DFT-HSE06 predicts that LiCd2IO6 (R-3) has a calculated energy band gap of 3.4 eV.
r2SCAN+rVV10 gives NpI3 (Cmcm) a stiffness coefficient c11 of 51.6 GPa, a stiffness coefficient c12 of 11.8 GPa, a stiffness coefficient c13 of 18.8 GPa, a stiffness coefficient c22 of 23.7 GPa, a stiffness coefficient c23 of 7.9 GPa and a stiffness coefficient c33 of 54.7 GPa.
r2SCAN+rVV10 predicts that La4IrSe2S (P2/m) has an interband part of Im ε(ω) at a photon energy of 3 eV of 8.5 and an interband part of Im ε(ω) at a photon energy of 5 eV of 7.2.
r2SCAN+rVV10 predicts that Bi₃SiS₆ (Cmc2₁) has a bismuth 6s occupation number per atom of 2.0, an occupied Bi 6s band centre relative to EF of -11.66 eV, a bismuth 6p occupation number per atom of 2.2, a silicon 3p occupation number per atom of 2.2, a sulfur 3p occupation number per atom of 4.6 and an occupied S 3p band centre relative to EF of -4.24 eV.
r2SCAN+rVV10 predicts that Cs₂Ag₂ZrTe₄ (C222) has a magnitude of CQ(Zr) of 0.346 MHz, a highest-frequency Zr NQR line of 0.095 MHz, a Vzz(Te) of 15.6 ×10²¹ V/m² and a tellurium electric field gradient (EFG) asymmetry parameter of 0.74.
DFT-r2SCAN predicts that Sr₂CuAsN (P2₁/m) has a plasma frequency of 1.82 eV, an rms electron group velocity at EF of 2.60 ×10⁵ m/s, a ρλ of 40.5 ×10⁻¹⁶ Ω m², a minimum unscreened plasma frequency of 0.52 eV, a maximum plasma energy ħω_p of 2.90 eV and a ρλ product along the best axis of 16.2 ×10⁻¹⁶ Ω m².
DFT-r2SCAN gives MnPd₆Bi (P4/mmm) a shear modulus of elasticity of 45.3 GPa, a Young's modulus E of 124 GPa, a Poisson ratio (ν) of 0.36, a density ρ of 11.7 g/cm³, a bulk modulus of 152 GPa and a universal anisotropy of 0.85.
r2SCAN+rVV10 gives Cu2GeTe2Se (Imm2) a copper 3d occupation number per atom of 9.8, an occupied Cu 3d band centre relative to EF of -2.60 eV, a germanium 4s occupation number per atom of 1.5, an occupied Ge 4s band centre relative to EF of -9.18 eV, a germanium 4p occupation number per atom of 2.3 and a tellurium 5s occupation number per atom of 1.8.
DFT-r2SCAN predicts that CaYZnIn (P4mm) has a shear modulus of elasticity of 30.8 GPa, a Young's modulus E of 76.2 GPa, a Poisson ratio (ν) of 0.24, a density ρ of 5.06 g/cm³, a bulk modulus of 48.4 GPa and a universal anisotropy of 1.0.
r2SCAN+rVV10 predicts that Ba3AlO (Pm-3m) has a reflectance at 450 nm of 37 %, a reflectance at 550 nm of 39 %, a reflectance at 633 nm of 39 % and a reflectance at 650 nm of 39 %.
DFT-r2SCAN gives La₂IrSn₄ (Amm2) a lanthanum 5d occupation number per atom of 2.2, an occupied La 5d band centre relative to EF of -2.11 eV, a lanthanum 4f occupation number per atom of 0.2, an occupied La 4f band centre relative to EF of -1.38 eV, an iridium 5d occupation number per atom of 8.2 and an occupied Ir 5d band centre relative to EF of -2.70 eV.
DFT-r2SCAN predicts that Ba₅Ru₂O₁₀ (P6₃/mmc) has a highest spin moment in any atom-centred sphere of 1.44 μB and an energy of the lowest competing magnetic order relative to the lowest altermagnetic order of -8.0 meV per magnetic atom.
DFT-r2SCAN predicts that Ca₃Au₂Zn (Pnma) has a N(EF) including spin-orbit coupling of 0.58 per eV per atom.
r2SCAN+U gives ScZrMoO₆ (P4₂nm) a magnitude of CQ(Zr) of 39.0 MHz, a highest-frequency Zr NQR line of 11.3 MHz, a Vzz(Mo) of 6.19 ×10²¹ V/m², a molybdenum electric field gradient (EFG) asymmetry parameter of 0.58, a magnitude of CQ(Mo) of 3.29 MHz and a highest-frequency Mo NQR line of 0.933 MHz.
DFT-r2SCAN predicts that Pd₆SnTe₂ (I4mm) has a Bader volume averaged over Pd sites of 17.0 Å3, a Bader volume averaged over Sn sites of 15.7 Å3 and a Bader volume averaged over Te sites of 26.6 Å3.
DFT-r2SCAN predicts that LaPtSn₂ (Cmcm) has a Bader volume averaged over La sites of 23.5 Å3, a Bader volume averaged over Pt sites of 26.1 Å3 and a Bader volume averaged over Sn sites of 24.9 Å3.
DFT-r2SCAN gives Sr₃Cu₂Al₇ (R3̄m) an unscreened Drude plasma energy of 4.53 eV, a lowest principal unscreened plasma frequency of 3.96 eV, a ħω of the lowest plasmon of 12.92 eV, a plasmonic figure of merit −ε′/ε″ at 633 nm of 0.32, a solar absorptivity of the opaque material of 35 % and a daylight transmittance of a 10 nm film of 23 %.
r2SCAN+rVV10 shifted to the HSE06 gap gives C₈H₂₀Cl₄MoO₂ (P2₁/c) a calculated optical absorption onset relative to Eg of 0.02 eV, an energy at which direct absorption first reaches 10 per micrometre of 3.96 eV, a direct optical absorption coefficient α at λ = 589 nm of 0.00 per μm and a photovoltaic efficiency limit of a 0.5 μm film from direct optical transitions of 6.3 %.
DFT-r2SCAN predicts that FrSi(P₂O₇)F (P2₁) has a silicon 3p occupation number per atom of 0.9, a silicon 3p band centre (filled states only, valence band top at zero) of -6.89 eV, a phosphorus 3p occupation number per atom of 1.1, a phosphorus 3p band centre (filled states only, valence band top at zero) of -5.82 eV, an oxygen 2p occupation number per atom of 5.1 and an oxygen 2p band centre (filled states only, valence band top at zero) of -3.23 eV.
r2SCAN+rVV10 predicts that C₁₃H₁₂N₄O₂ (P1̄) has an atomic volume of 9 Å³/atom.
DFT-r2SCAN gives MnPt₄CuGa₂ (P4/mmm) a ρλ along the worst axis of 19.9 ×10⁻¹⁶ Ω m².
r2SCAN+rVV10 gives Ge4TeSe3 (Pmn21) a tellurium 5p band centre (filled states only, valence band top at zero) of -3.26 eV, a selenium 4p occupation number per atom of 4.3 and a selenium 4p band centre (filled states only, valence band top at zero) of -3.47 eV.
r2SCAN+rVV10 gives Sn2SbSe (P4/mmm) a tin 5s occupation number per atom of 1.7, an occupied Sn 5s band centre relative to EF of -6.64 eV, a tin 5p occupation number per atom of 2.1, an antimony 5s occupation number per atom of 1.6, an occupied Sb 5s band centre relative to EF of -9.48 eV and an antimony 5p occupation number per atom of 3.4.
DFT-r2SCAN gives Mg7(HPO4)4(PO4)2 (P-1) a mean Bader charge on magnesium atoms of 1.78 e, a mean Bader charge on hydrogen atoms of 0.66 e, a mean Bader charge on phosphorus atoms of 3.89 e and a mean Bader charge on oxygen atoms of -1.60 e.